Calculated properties

We ran HSE06 on the Hf(Al)-O(i) associate in α-Al2O3 (charge +2, spin 1/2, about C1 symmetry, nucleus: O with 1 O at 1.35 Å and 3 Al at 1.90 to 2.14 Å, 1.35 Å from the atom with the most spin) and found that its Fermi contact hyperfine coupling a_iso of ¹⁷O is -14.0 MHz, its axial component of the ¹⁷O hyperfine tensor, (A∥ − A_iso)/2 is -29.2 MHz, its ¹⁷O quadrupole coupling constant is -16.4 MHz, its EFG asymmetry parameter η is 0.40, its local spin population from Voronoi analysis is 0.137 electrons and its s contribution to the site's PAW-sphere spin magnetisation is 0.002 electrons.
When free-standing 2H-MoS2 ML with Co at one Mo site and an H atom adsorbed beside it is calculated with HSE06 (remark: such sites, shapes and spins missed their lab check), the nearest-neighbor distance of the Co atom (to S) in the -2 charge state is 2.18 angstrom, the Bader (QTAIM) charge of the Co atom, q = -2 is 0.61 e, the nearest-neighbor distance of the H atom (to S) in the -2 charge state is 1.35 angstrom, the H atom height h relative to the outer atomic plane of the sheet at charge -2 is 1.12 angstrom and the Bader (QTAIM) charge of the H atom, q = -2 is -0.04 e.
When Sn on Ga's site next to Zn on Ga's site in InGaZnO4 (space group P2/m) (Ga and Zn ordered in rows, charge +1, spin 1/2, about C1 symmetry, nucleus: In with 6 O at 2.15 to 2.23 Å, 4.64 Å from the atom with the most spin) is calculated with HSE06, the NQCC of ¹¹⁵In is 186 MHz, the EFG asymmetry parameter η is 0.54, the local spin population from Voronoi analysis is 0.000 electrons, the s contribution to the site's PAW-sphere spin magnetisation is -0.001 electrons and the d contribution to the site's PAW-sphere spin magnetisation is 0.001 electrons.
We ran optB88-vdW//rev-vdW-DF2 on the reaction Ir(C2H4)(acac)* → Ir(acac)* + C2H4* on Ir(100) (acac: acetylacetonate) (remark: this method puts whole depositions too far uphill) and found that its energy of reaction with all species adsorbed separately is -0.01 eV.
We ran rev-vdW-DF2 on incoming O atom adsorbed on Mo(321) with 18.9 O per nm² already on the surface (supercell area of 1.11 nm²) (remark: this method missed its lab check on clean surfaces; the surface itself rearranges; the layer rearranges into a higher form than its reference, and a lower one may exist; an adsorbed state may be short-lived; the layer has a lower arrangement that the search missed; may include a further rebuilding of the surface) and found that its energy of formation from H2O(g) and H2(g) is 0.40 eV and its weakening of adsorption relative to the clean surface (positive if weaker) is 2.22 eV.
When the Mg(In)-H(i) associate in InP (charge 0, C3v symmetry, local vibrational mode: the 2nd highest of 8, shared by the defect's H and Mg, 2-fold degenerate) is calculated with r2SCAN (remark: the cell may be too small), the H→D isotope shift of the defect's harmonic vibrational frequency is -10.7 cm⁻¹, the harmonic frequency ratio r = ω(H)/ω(D) for deuterium substitution of the defect's hydrogen is 1.026 and the change in harmonic vibrational wavenumber when magnesium-26 replaces magnesium-24 in the defect center is -5.3 cm⁻¹.
When the band of the twist of SiH2 bonded to I and O (mixed with the rock of SiH2 bonded to I and O; one mode per cell) at the reacting site before the step O-SiH2I* + H2O → O-SiH2(OH)* + HI (earlier: SiH2I2 binds at O-H and loses I as HI) on OH-terminated α-cristobalite SiO2(101) with 4.9 single Si-OH groups per nm² (1.6 nm² surface cell) is calculated with PBEsol (remark: not checked against measurements), the infrared intensity I⊥ (per cell, field perpendicular to the surface plane) is 1.3 km/mol.
When the O(As)-Si(Ga) associate in GaAs (most stable geometry for each charge state) is calculated with r2SCAN, the relaxation volume ΔV_rel of the 0 charge state is -21.4 Å^3, the lowest (most negative or least positive) strain derivative of the formation energy among defect orientations, (001) biaxial tension, q = 0 is 25 meV/%, the maximum dE_f/dε over defect orientations for biaxial tensile strain in the (001) plane, charge state 0 is 282 meV/%, the rate of change of the formation energy with uniaxial-stress tensile strain along [110], q = 0, lowest value over orientations is -5 meV/% and the maximum ∂E_form/∂ε over orientations, uniaxial tension along [110] with lateral relaxation, charge state 0 is 156 meV/%.
We ran r2SCAN with a full core hole on an O atom (neighbours Ga at 1.82 Å (which has 5 O), Ga at 1.96 Å (6 O), In at 2.13 Å (6 O), In at 2.38 Å (6 O)) in amorphous In-Ga-O with In:Ga = 3:1 (no defects, quench #8, broadening = 1 eV, energy calibrated to expt. ZnO peak) (remark: not checked against measurements; a learned potential made the glass) and found that its cross section at the 1st of 3 maxima in the O K-edge NEXAFS spectrum is 1.04 Mb, its O K-edge XAS intensity at the top of peak 2 of 3 (as a cross section) is 0.97 Mb and its σ_abs at the 3rd of 3 O K-edge peaks is 0.75 Mb.
We ran r2SCAN+rVV10 on CO2 adsorbed on aminated monoclinic HfO2(001), with 3.8 bridging NH2 and 3.8 bridging OH per nm² (coverage 0.95 per nm², intact) (remark: the surface is metastable, as it has a lower form; at best metastable, as a reacted form is lower in r2SCAN+rVV10) and found that its E_def,surf is 0.84 eV, its molecular deformation energy on adsorption is 2.15 eV, its ΔE_int of the deformed adsorbate and slab is -3.48 eV, its adsorption energy contribution from nonlocal vdW correlation is -0.23 eV, its adsorption ΔZPE is 0.06 eV and its maximum adsorbate vibrational wavenumber (harmonic approximation) is 1835 cm⁻¹.
We ran PBEsol ΔSCF on r2SCAN+rVV10 geometries on an N atom (in C16H40N4Ta, which has no bond to the surface; bonded to 2 C and Ta; one of 2 alike) of reacted Ta(NtBu)(NEt2)3 (turned into C16H40N4Ta (with H from the slab, with no bond to the surface)) on Ru(0001), with a full layer of H in fcc hollows (coverage 0.63 per nm²) (remark: not checked against measurements; other products may be lower; the hole is probably overscreened in this small cell; a charge-transfer final state, so the main line may lie higher) and found that its core-level N 1s binding-energy shift (relative to N bonded to 2 C and Ta in gaseous Ta(NtBu)(NEt2)3, after adding the adsorbate-free surface's work function) is 0.92 eV.
We ran HSE06 at r2SCAN's lattice on the Si(Hf)-W(Hf) associate in HfZrO4 (space group Pc, no. 7) (polar orthorhombic phase, Hf and Zr in alternate (001) planes, charge +2, C1 symmetry, local vibrational mode: the 3rd highest of 3 found about its light atoms) (remark: its lab check passed, but had no case like this; may lie within the host's longitudinal optical band) and found that its vibrational wavenumber in the harmonic approximation using a cell with 96 sites and a single k point is 861 cm⁻¹.
When the B(Al)-Zr(Al) associate in AlN (charge 0, spin 1/2, about C1 symmetry, nucleus: Al with 4 N at 1.85 to 1.90 Å, 3.25 Å from the atom with the most spin) is calculated with DD-PBE0 on HSE06 geometries, the aluminum-27 nuclear quadrupole coupling eQV_zz/h is 2.08 MHz and the local spin population from Voronoi analysis is 0.009 electrons.
We ran ωB97M-V/C-PCM//B3LYP-D4 on the hydrolytic cleavage in water of the silicon–chlorine bond on a halogen-etched silicon surface modeled as a Si(SiH3)3–Cl cluster (associative mechanism, in pure water, 4 extra water molecules treated explicitly) (remark: this method missed its lab check) and found that its G(reactant complex) − G(separated reactants) at 25 °C is 27.5 kJ mol⁻¹, its G(TS1) − G(separated reactants) for Si–O formation at 25 °C is 35.0 kJ mol⁻¹, its Gibbs free energy change for forming the intermediate adduct from the separated reactants at 25 °C is 22.7 kJ mol⁻¹, its ΔG_TS2 (Si-Cl breaking + H transfer, T = 25 °C, relative to the free reactants) is 26.7 kJ mol⁻¹ and its G_rel of the product complex (25 °C, reference: infinitely separated reactants) is 16.3 kJ mol⁻¹.
When V2AlC (space group P63/mmc) (MAX-phase structure, in shear on (10-10) along [-12-10], other stresses relaxed) is calculated with PBEsol, the true shear stress at a shear strain of 21% is 23.6 GPa, the true shear stress at a shear strain of 24.5% is 24.9 GPa and the true shear stress at a shear strain of 28% is 24.2 GPa.
When an O atom (bonded to O, and to As of the surface) of intact adsorbed O2 on bare In0.5Ga0.5As (110) substrate (adsorbate coverage of 0.69 per nm²) is calculated with PBEsol ΔSCF on r2SCAN+rVV10 geometries (remark: not checked against measurements; the alloy is an ordered stand-in; a bond of the surface opens; less sure, as electrons probably drifted into a level that the hole pulls down), the ΔBE(O 1s) vs. gas-phase H2O (reference O bonded to 2 H) is -3.36 eV.